DFT results

When In4O5(NO3)2 (C2/c, no. 15) is calculated with r2SCAN+rVV10, the formation energy from the elements is -1.1 eV/atom. We ran r2SCAN+rVV10 on Rb2Te2 (Pbam, no. 55) and found that its formation energy from the elements is -1.0 eV/atom. When CuTiON (R3m) is calculated with r²SCAN, the formation energy from the elements is -1.6 eV/atom. When NaLiN2 (Pnma) is calculated with r²SCAN, the formation energy from the elements is -0.2 eV/atom. We ran r²SCAN on Hf3CN (Fddd, no. 70) and found that its formation energy from the elements is -1.3 eV/atom. When LuAu3Ga2O6 (P63/mcm, no. 193) is calculated with r²SCAN, the formation energy from the elements is -1.7 eV/atom. We ran r²SCAN on Lu2CrTh3O12 (Cm) and found that its formation energy from the elements is -3.5 eV/atom. We ran r2SCAN+rVV10 on Na5Ge2Se5 (P-1) and found that its formation energy from the elements is -1.0 eV/atom. We ran r²SCAN on Hf3TcAl2 (P-3m1, no. 164) and found that its formation energy from the elements is -0.4 eV/atom. We ran r²SCAN on BaZnClF3 (Cmc21, no. 36) and found that its formation energy from the elements is -3.1 eV/atom. When Li3Hg5Bi (P-62m) is calculated with GGA-PBEsol, the formation energy from the elements is -0.3 eV/atom. When Ga2Al7As9 (P63cm, no. 185) is calculated with r2SCAN+rVV10, the formation energy from the elements is -0.6 eV/atom. We ran r²SCAN on Sr3Ca2Pt4Zn2P6 (P-3m1, no. 164) and found that its formation energy from the elements is -1.1 eV/atom. We ran r2SCAN+rVV10 on Th(TeO3)2 (thorium tellurite) (P21/c, no. 14) and found that its formation energy from the elements is -2.2 eV/atom. When Lu2Sc2Hf3O12 (P-1, no. 2) is calculated with r²SCAN, the formation energy from the elements is -3.8 eV/atom. We ran r2SCAN+D4 on W3Se2S4 (P-3m1, no. 164) and found that its formation energy from the elements is -0.8 eV/atom. When LiMg2SbP (Cmcm, no. 63) is calculated with DFT-LDA, the formation energy from the elements is -0.6 eV/atom. We ran r²SCAN on Zr4Si7 (P-4m2) and found that its formation energy from the elements is -0.7 eV/atom. We ran r²SCAN on NbW3 (Immm) and found that its formation energy from the elements is -0.1 eV/atom. We ran r2SCAN+U on BaCr2VO6 (C2/m, no. 12) and found that its formation energy from the elements is -2.6 eV/atom. We ran r2SCAN+rVV10 on Cs4Pd (I4/mmm, no. 139) and found that its formation energy from the elements is 0.1 eV/atom. We ran r²SCAN on Sr2ScIrAsO3 (P4/nmm) and found that its formation energy from the elements is -2.6 eV/atom. We ran r2SCAN+rVV10 on Ti2O3(TeO3) (P1) and found that its formation energy from the elements is -2.6 eV/atom. When BaCu4Al4 (I4/mmm, no. 139) is calculated with r²SCAN, the formation energy from the elements is -0.2 eV/atom.